{"compound": "aqueous cleavage of the Si-N bond of SiF3-N(SiH3)2 (a cluster model of silicon nitride) by HO2⁻ (keeping its O-O bond)", "system": "3 additional explicit water molecules, 1 M etchant, associative mechanism", "method": "ωB97M-V/SMD//B3LYP-D4", "remark": "this method missed its lab check; no saddle was found, so a constrained structure stands in for it; in ωB97M-V/SMD it lies below a neighboring minimum, so is no barrier from that side", "Gibbs energy of the first transition state relative to the separated reactants (Si-O forms, 25 °C) [kJ/mol]": 18.4}
{"compound": "rupture of the Si–O bond of the HSQ model compound SiH(OSiH3)2–OSiH3 by the F⁻ anion in aqueous media", "system": "3 additional explicit water molecules, 1 M etchant, associative mechanism", "method": "r²SCAN-D4/SMD//B3LYP-D4", "remark": "this method missed its lab check; in ωB97M-V/SMD it lies below a neighboring minimum, so is no barrier from that side", "Gibbs energy of the first transition state relative to the separated reactants (Si-F forms, 25 °C) [kJ/mol]": 34.0}
{"compound": "aq. H2O2 oxidation of Si(SiH3)2(OH)-GeH3 (Si-Ge bond, SiGe cluster model)", "system": "multistep oxidation in 1 M etchant with 3 extra explicit solvent waters", "method": "r²SCAN-D4/SMD//B3LYP-D4", "remark": "this method missed its lab check; in ωB97M-V/SMD it lies below a neighboring minimum, so is no barrier from that side", "Gibbs energy of the first transition state relative to the separated reactants (Si-O forms and H transfer, 25 °C) [kJ/mol]": 55.8}
{"compound": "aq. Br2 oxidation of In(OH)2(H2O)-NH2 (In-N bond, InN cluster model)", "system": "multistep oxidation in 1 M etchant with 3 extra explicit solvent waters", "method": "r²SCAN-D4/SMD//B3LYP-D4", "remark": "this method missed its lab check; no saddle was found, so a constrained structure stands in for it; includes the metal's uptake of water; the metal may hold too few waters", "Gibbs energy of the first transition state relative to the separated reactants (N-Br forms, 25 °C) [kJ/mol]": 63.7}
{"compound": "the aqueous cleavage of the Ge-H bond of Ge(GeH3)2(OH)-H (a cluster model of germanium) by F⁻", "system": "3 further explicit waters, etchant at 1 mol/L, direct path with no adduct", "method": "PBE0-D3(BJ)/SMD//B3LYP-D4", "remark": "this method missed its lab check; no saddle was found, so a constrained structure stands in for it", "Gibbs energy of the first transition state relative to the separated reactants (Ge-F forms and Ge-H breaks, 25 °C) [kJ/mol]": 145.3}
{"compound": "the aqueous cleavage of the Si-Ge bond of Si(OSiH3)3-GeH3 (a cluster model of SiGe under its native oxide) by F⁻", "system": "3 further explicit waters, etchant at 1 mol/L, associative path", "method": "PBE0-D3(BJ)/SMD//B3LYP-D4", "remark": "this method missed its lab check; in ωB97M-V/SMD it lies below a neighboring minimum, so is no barrier from that side", "Gibbs energy of the first transition state relative to the separated reactants (Si-F forms, 25 °C) [kJ/mol]": 49.1}
{"compound": "aqueous-phase hydrolysis of the Si-Ge linkage by water in the Si(GeH3)3-GeH3 cluster representing SiGe", "system": "direct pathway with no adduct intermediate, in pure water, 3 extra water molecules treated explicitly", "method": "ωB97M-V/C-PCM//B3LYP-D4", "remark": "this method missed its lab check; no saddle was found, so a constrained structure stands in for it", "Gibbs energy of the first transition state relative to the separated reactants (Si-O forms, Si-Ge breaks and H transfer, 25 °C) [kJ/mol]": 164.9}
{"compound": "aqueous Si–H oxidation of SiHF2-H with HO2⁻ as the oxidizing agent", "system": "multistep oxidation in 1 M etchant with 3 extra explicit solvent waters", "method": "r²SCAN-D4/SMD//B3LYP-D4", "remark": "this method missed its lab check; no saddle was found, so a constrained structure stands in for it", "Gibbs energy of the first transition state relative to the separated reactants (Si-O forms and H transfer, 25 °C) [kJ/mol]": 20.1}
{"compound": "aqueous oxidation of the Si-Si bond of Si(OSiH3)3-SiH3 (a cluster model of silicon under its native oxide) by peracetic acid", "system": "multistep oxidation in 1 M etchant with 3 extra explicit solvent waters", "method": "r²SCAN-D4/SMD//B3LYP-D4", "remark": "this method missed its lab check; in ωB97M-V/SMD it lies below a neighboring minimum, so is no barrier from that side", "Gibbs energy of the first transition state relative to the separated reactants (Si-O forms and H transfer, 25 °C) [kJ/mol]": 65.4}
{"compound": "aqueous oxidation of the Si-Si bond of Si(OSiH3)(SiH3)2-SiH3 (a cluster model of silicon under its native oxide) by peracetic acid", "system": "multistep oxidation in 1 M etchant with 3 extra explicit solvent waters", "method": "ωB97M-V/SMD//B3LYP-D4", "remark": "this method missed its lab check; in ωB97M-V/SMD it lies below a neighboring minimum, so is no barrier from that side", "Gibbs energy of the first transition state relative to the separated reactants (Si-O forms and 2 H transfers, 25 °C) [kJ/mol]": 68.9}
{"compound": "aqueous Y(OH)2(H2O)-OY(OH)2(H2O) + H3PO4 reaction (Y–O cleavage, Y2O3 cluster model)", "system": "extra explicit waters: 3, etchant: 1 M, path: new group binds to the metal first", "method": "ωB97M-V/SMD//B3LYP-D4", "remark": "this method missed its lab check; no saddle was found, so a constrained structure stands in for it; in ωB97M-V/SMD it lies below a neighboring minimum, so is no barrier from that side; includes the metal's uptake of water; the metal may hold too few waters; forms with a further bridge, which can be much lower, were left out", "Gibbs energy of the first transition state relative to the separated reactants (Y-O forms, 25 °C) [kJ/mol]": -116.5}
{"compound": "H3O⁺-promoted Si–N hydrolysis of the hydrogen-rich nitride or polysilazane cluster model SiH2(NH2)-NHSiH3 in water", "system": "3 additional explicit water molecules, 1 M etchant, associative mechanism", "method": "LC-ωPBE-D3(BJ)/SMD//B3LYP-D4", "remark": "this method missed its lab check; no saddle was found, so a constrained structure stands in for it", "Gibbs energy of the first transition state relative to the separated reactants (Si-O forms, 25 °C) [kJ/mol]": -0.3, "Gibbs energy of the fourth transition state relative to the separated reactants (Si-N breaks, 25 °C) [kJ/mol]": -23.6}
{"compound": "Ge-Si bond oxidation by HO2⁻(aq) (Ge(OSiH3)3-SiH3 cluster, model for SiGe under native oxide)", "system": "multistep oxidation in 1 M etchant with 3 extra explicit solvent waters", "method": "LC-ωPBE-D3(BJ)/SMD//B3LYP-D4", "remark": "this method missed its lab check; the vibrations don't confirm a saddle", "Gibbs energy of the first transition state relative to the separated reactants (Ge-O forms, 25 °C) [kJ/mol]": 26.1}
{"compound": "Si(SiH3)3-Br + HF2⁻ (Si-Br cleavage in water, cluster model of halogen-etched Si)", "system": "3 additional explicit water molecules, 1 M etchant, associative mechanism", "method": "DLPNO-CCSD(T)/CBS//B3LYP-D4 plus ωB97M-V/SMD solvation", "remark": "this method missed its lab check; no saddle was found, so a constrained structure stands in for it", "Gibbs energy of the first transition state relative to the separated reactants (Si-F forms, 25 °C) [kJ/mol]": 33.6, "Gibbs energy of the second transition state relative to the separated reactants (Si-Br breaks, 25 °C) [kJ/mol]": 27.0}
{"compound": "Si–N bond cleavage in SiF3-N(SiH3)2 (a silicon nitride cluster model) by HF2⁻ with NH4⁺ in aqueous solution", "system": "reactants plus 3 explicit H2O, preformed etchant complex conc. 1 M, associative mechanism", "method": "ωB97M-V/SMD//B3LYP-D4", "remark": "this method missed its lab check; in ωB97M-V/SMD it lies below a neighboring minimum, so is no barrier from that side", "Gibbs energy of the first transition state relative to the separated reactants (Si-F forms, 25 °C) [kJ/mol]": 28.1}
{"compound": "Si-Si oxidation by H2O2(aq) at SiF2-Si (edge of H-passivated Si10 cage, Si(100) cluster model)", "system": "multistep oxidation in 1 M etchant with 3 extra explicit solvent waters", "method": "ωB97M-V/C-PCM//B3LYP-D4", "remark": "this method missed its lab check; in ωB97M-V/SMD it lies below a neighboring minimum, so is no barrier from that side", "Gibbs energy of the first transition state relative to the separated reactants (Si-O forms and H transfer, 25 °C) [kJ/mol]": 39.5}
{"compound": "HF-induced Si–H bond breaking in the SiGe model cluster Si(GeH3)3–H in water", "system": "3 additional explicit water molecules, 1 M etchant, associative mechanism", "method": "r²SCAN-D4/SMD//B3LYP-D4", "remark": "this method missed its lab check; in ωB97M-V/SMD it lies below a neighboring minimum, so is no barrier from that side", "Gibbs energy of the first transition state relative to the separated reactants (Si-F forms and 2 H transfers, 25 °C) [kJ/mol]": 74.6}
{"compound": "the aqueous cleavage of the Ge-Si bond of GeHF2-SiH3 (a cluster model of SiGe) by F⁻", "system": "3 further explicit waters, etchant at 1 mol/L, associative path", "method": "r²SCAN-D4/SMD//B3LYP-D4", "remark": "this method missed its lab check; no saddle was found, so a constrained structure stands in for it; in ωB97M-V/SMD it lies below a neighboring minimum, so is no barrier from that side", "Gibbs energy of the first transition state relative to the separated reactants (Ge-F forms, 25 °C) [kJ/mol]": 31.9}
{"compound": "Ge-Si bond breaking by HF2⁻(aq) in SiGe modeled as a Ge(GeH3)(SiH3)(OH)-SiH3 cluster", "system": "extra explicit H2O: 3, etchant: 1 mol/L, pathway: direct, no adduct", "method": "r²SCAN-D4/SMD//B3LYP-D4", "remark": "this method missed its lab check; no saddle was found, so a constrained structure stands in for it", "Gibbs energy of the first transition state relative to the separated reactants (Ge-F forms and Ge-Si breaks, 25 °C) [kJ/mol]": 142.2}
{"compound": "hydrolytic cleavage of the Si–Cl bond in SiH3-Cl in liquid water", "system": "associative route in pure H₂O, 3 explicit waters in addition to the reactants", "method": "PBE0-D3(BJ)/SMD//B3LYP-D4", "remark": "this method missed its lab check; no saddle was found, so a constrained structure stands in for it", "Gibbs energy of the first transition state relative to the separated reactants (Si-O forms, 25 °C) [kJ/mol]": 20.3}
{"compound": "reaction of SiH3-Br with aqueous H3O⁺ that breaks the Si-Br bond by acid hydrolysis", "system": "3 additional explicit water molecules, 1 M etchant, associative mechanism", "method": "LC-ωPBE-D3(BJ)/SMD//B3LYP-D4", "remark": "this method missed its lab check; no saddle was found, so a constrained structure stands in for it; probably too high, as the hydronium must stay beside the bond", "Gibbs energy of the first transition state relative to the separated reactants (Si-O forms, 25 °C) [kJ/mol]": 54.0}
{"compound": "Ge-O bond breaking by H2O2(aq), without O-O scission, in GeO2 modeled as a GeF3-OGe(OH)3 cluster", "system": "3 additional explicit water molecules, 1 M etchant, associative mechanism", "method": "r²SCAN-D4/SMD//B3LYP-D4", "remark": "this method missed its lab check; no saddle was found, so a constrained structure stands in for it; in ωB97M-V/SMD it lies below a neighboring minimum, so is no barrier from that side", "Gibbs energy of the first transition state relative to the separated reactants (Ge-O forms, 25 °C) [kJ/mol]": 15.9}
{"compound": "the aqueous cleavage of the Ga-P bond of Ga(OH)2(H2O)-PH2 (a cluster model of GaP) by HCl", "system": "3 further explicit waters, etchant at 1 mol/L, its parts already together, a path on which the metal first binds the new group", "method": "PBE0-D3(BJ)/SMD//B3LYP-D4", "remark": "this method missed its lab check; the vibrations don't confirm a saddle; includes the metal's uptake of water; the metal may hold too few waters", "Gibbs energy of the first transition state relative to the separated reactants (Ga-Cl forms, 25 °C) [kJ/mol]": -13.3}
{"compound": "the aqueous cleavage of the Si-O bond of Si(OSiH3)F2-OSiH3 (a cluster model of SiO2) by H2PO4⁻", "system": "3 further explicit waters, etchant at 1 mol/L, associative path", "method": "PBE0-D3(BJ)/SMD//B3LYP-D4", "remark": "this method missed its lab check; in ωB97M-V/SMD it lies below a neighboring minimum, so is no barrier from that side", "Gibbs energy of the first transition state relative to the separated reactants (Si-O forms, 25 °C) [kJ/mol]": 26.2, "Gibbs energy of the third transition state relative to the separated reactants (H transfer, 25 °C) [kJ/mol]": 39.9, "Gibbs energy of the fourth transition state relative to the separated reactants (H transfer, 25 °C) [kJ/mol]": 34.3}